Crystal & Symmetry & Functional & Theoretical energy gap [eV] \\
\hline
cubic SrCaGe & F-43m & GW (G₀W₀@r²SCAN) & 1.15 \\